When AgIrNi2O6 [R3] is calculated with MACE-MPA-0 (machine-learned potential), the elastic tensor component C44 is 40.77 GPa and the polycrystalline Poisson's ratio ν (Hill average) is 0.361.
We ran HISS on a (100)-oriented Ag2Cl3Na surface [I4/mmm] (slab thickness = 7.8 Å) and found that its IP is 6.9 eV.
We ran DFT (PBEsol) on a neutral vacant Te site (Va_Te) in Ag3RbTe2 [P-3m1] (relative to the pure elements, supercell of 36 atoms) and found that its ΔE_f is 2.0 eV.
We ran DFT-LDA on a neutral As antisite on the Al site (As_Al) in AlAs6In5 [P-1] (48-atom supercell) and found that its DOS within ~0.4 eV of E_F is 0.493 states/eV per atom.
We ran vdW-DF2 on a (11-20)-oriented AlMg2Pd4Y surface [R-3m] (slab thickness = 11.3 Å) and found that its DOS within ~0.2 eV of E_F is 0.466 states/eV per atom.
When a neutral vacant Cd site (Va_Cd) in Cd2Hg5Te7 [I-4m2] (28-atom supercell) is calculated with r²SCAN+D4, the highest spin magnetic moment among all atomic sites is 0.065 μB.
When a (001)-oriented CuGeHf2 surface [P21/m] (slab thickness = 14.0 Å) is calculated with hybrid DFT (HSE06) (remark: doubtful: it includes the strain energy of another functional's geometry), the surface energy per unit area is 2.4 J m⁻².
When CuIO6Sr [P312] is calculated with MGGAC, the computed gap between the highest occupied and lowest unoccupied levels is 1.426 eV.
We ran hybrid DFT (HSE06) on a (001)-oriented MgY2 surface [Cmcm] (slab thickness = 8.1 Å) and found that its work function Φ is 3.5 eV.
When CdHg2S2Se [Cmc21] is calculated with PET-MAD-S 1.6 (machine-learned potential), the atomic volume is 27 A^3/atom.
When CrCs2Cu2Te4 [C2/m] is calculated with HSE12s, the atomic volume is 31 A^3/atom.
When Ni on the Ir site (Ni_Ir) (site 2 of 3) in CrIr5 [P4/mmm] (1 in every 45 substituted) is calculated with hybrid DFT (HSE06), the energy of substitution is 0.1 eV.
When Al on the Zn site (Al_Zn) in N3Ti4Zn [P63/mmc] (12.5% Al doping) is calculated with DFT (r2SCAN), the lattice parameter a is 2.993 Å, the c is 23.15 Å, the mean distance between the dopant and its 12 nearest neighbours is 2.905 Å and the change in average atomic volume is 0.087 %.
When a nanosheet of Hf4S10Sn [C2/m] (2L) is calculated with HSE06+D3, the EA is 5.2 eV.
We ran optPBE-vdW on the (010) surface of LaIrAl [Pnma] (4.2 Å film) (remark: doubtful: it includes the strain energy of another functional's geometry) and found that its surface energy per unit area is 1.0 J m⁻².
We ran r²SCAN+SOC on Cu on the Rh site (Cu_Rh) in NbRh [P4/mmm] (1 in every 16 substituted) (remark: doubtful: it includes the strain energy of another functional's geometry) and found that its energy of substitution is 0.9 eV.
We ran HSE03 on the (11-20) surface of Pt2NiCuAl6 [P3m1] (8.3 Å film) and found that its computed energy band gap is 0.0 eV.
When Re on the W site (Re_W) (next to 8 W) in ordered W0.75Mo0.25 [Fm-3m] (1 in every 24 substituted) is calculated with hybrid DFT (HSE06) (remark: doubtful), the DOS within ~0.4 eV of E_F is 0.412 states/eV per atom.
We ran BEEF-vdW on Zn on the In site (Zn_In) (6-fold site) in AgIn2Ni3 [P-6m2] (1 in every 12 substituted) (remark: doubtful: it includes the strain energy of another functional's geometry) and found that its energy of substitution is 0.4 eV.
When a (100)-oriented O2V surface [I4/m] (slab thickness = 10.0 Å) is calculated with hybrid DFT (HSE06), the net spin moment is 0.3 Bohr magnetons per atom.
We ran r²SCAN+SOC on a (010)-oriented GeMo3Si5 surface [Imm2] (slab thickness = 19.3 Å) and found that its DOS within ~0.2 eV of E_F is 0.310 states/eV per atom.
We ran GW (G0W0@PBEsol) on the (001) surface of CaTiF6 [Fm-3m] (4.1 Å film) and found that its computed energy band gap is 10.5 eV.
We ran MGGAC on Au on the Mg site (Au_Mg) (site 2 of 3) in Mg3MoO6 [R3] (8.33% Au doping) and found that its total spin moment per cell is 1.002 μB and its highest spin magnetic moment among all atomic sites is 0.542 μB.
When S4SnZr [C2/c] is calculated with DFT-LDA, the atomic volume is 22 A^3/atom.